PBEsol gives magnesium orthostannate (No. 55) an electron effective mass of 0.30 mₑ.